Calculated properties

We ran r2SCAN on Y2PtAuGa4 [Amm2] and found that its elastic constant (C44) is 53.7 GPa, its elastic constant (C55) is 66.5 GPa and its elastic constant (C66) is 86.4 GPa. When MnSeO<sub>3</sub> [P2<sub>1</sub>/c] is calculated with r2SCAN+U, the elastic constant (C44) is 25.0 GPa, the elastic constant (C55) is 22.3 GPa, the elastic constant (C66) is 4.4 GPa, the elastic constant (C15) is -0.7 GPa, the elastic constant (C25) is 6.3 GPa and the elastic constant (C35) is -4.3 GPa. When CaLaCrSnO<sub>6</sub> [Pc] is calculated with r2SCAN+U, the elastic constant (C46) is 1.3 GPa. We ran r2SCAN on V<sub>3</sub>Ru<sub>3</sub>Ir<sub>2</sub> [Pmmm] and found that its elastic constant (C44) is 188 GPa, its elastic constant (C55) is 95.4 GPa and its elastic constant (C66) is 162 GPa. When Ca3Zn3Al8 [Immm] is calculated with r2SCAN, the elastic constant (C11) is 116 GPa, the elastic constant (C12) is 49.4 GPa, the elastic constant (C13) is 33.7 GPa, the elastic constant (C22) is 84.8 GPa, the elastic constant (C23) is 40.6 GPa and the elastic constant (C33) is 104 GPa. When Sc<sub>8</sub>PtAg<sub>2</sub> [C2/m] is calculated with r2SCAN, the elastic constant (C46) is 0.2 GPa. We ran r2SCAN on Ba<sub>4</sub>Ta<sub>2</sub>WO<sub>12</sub> [R3m] and found that its elastic constant (C11) is 242 GPa, its elastic constant (C12) is 79.1 GPa, its elastic constant (C13) is 67.6 GPa, its elastic constant (C33) is 184 GPa, its elastic constant (C44) is 52.1 GPa and its elastic constant (C14) is 15.5 GPa. When Fe<sub>2</sub>SeS<sub>3</sub> [Pm] is calculated with r2SCAN, the elastic constant (C11) is 294 GPa, the elastic constant (C12) is 95.2 GPa, the elastic constant (C13) is 38.2 GPa, the elastic constant (C22) is 291 GPa, the elastic constant (C23) is 39.9 GPa and the elastic constant (C33) is 379 GPa. When Fe<sub>8</sub>Ge<sub>2</sub>B<sub>3</sub> [Pmmn] is calculated with r2SCAN, the elastic constant (C44) is 88.6 GPa, the elastic constant (C55) is 119 GPa and the elastic constant (C66) is 126 GPa. We ran r2SCAN+rVV10 on Yb(OH)2Cl [P21/m] and found that its elastic constant (C44) is 31.6 GPa, its elastic constant (C55) is 19.4 GPa, its elastic constant (C66) is 55.2 GPa, its elastic constant (C15) is -16.5 GPa, its elastic constant (C25) is 9.5 GPa and its elastic constant (C35) is -4.6 GPa. When Ba<sub>2</sub>Sr<sub>2</sub>Sb<sub>3</sub> [C2/m] is calculated with r2SCAN+rVV10, the elastic constant (C11) is 44.6 GPa, the elastic constant (C12) is 24.3 GPa, the elastic constant (C13) is 8.4 GPa, the elastic constant (C22) is 53.5 GPa, the elastic constant (C23) is 28.0 GPa and the elastic constant (C33) is 50.9 GPa. We ran r2SCAN on EuAg4In8 [I4/mmm] and found that its elastic constant (C11) is 84.8 GPa, its elastic constant (C12) is 55.0 GPa, its elastic constant (C13) is 43.9 GPa, its elastic constant (C33) is 87.4 GPa, its elastic constant (C44) is 18.2 GPa and its elastic constant (C66) is 20.2 GPa. We ran r2SCAN on Eu<sub>2</sub>In [Pnma] and found that its elastic constant (C11) is 35.4 GPa, its elastic constant (C12) is 17.6 GPa, its elastic constant (C13) is 11.0 GPa, its elastic constant (C22) is 54.0 GPa, its elastic constant (C23) is 20.8 GPa and its elastic constant (C33) is 50.3 GPa. When Mn<sub>2</sub>Ni<sub>4</sub>Zn<sub>2</sub>C [I4/mmm] is calculated with r2SCAN, the elastic constant (C11) is 272 GPa, the elastic constant (C12) is 83.9 GPa, the elastic constant (C13) is 129 GPa, the elastic constant (C33) is 256 GPa, the elastic constant (C44) is 93.8 GPa and the elastic constant (C66) is 92.6 GPa. When Ba2Fe7O18 [P-1] is calculated with r2SCAN+U, the elastic constant (C45) is -3.2 GPa, the elastic constant (C46) is -3.1 GPa and the elastic constant (C56) is 3.7 GPa. When Ti3Ni4Bi4 [I-42m] is calculated with r2SCAN, the elastic constant (C11) is 183 GPa, the elastic constant (C12) is 74.7 GPa, the elastic constant (C13) is 72.7 GPa, the elastic constant (C33) is 177 GPa, the elastic constant (C44) is 54.6 GPa and the elastic constant (C66) is 58.2 GPa.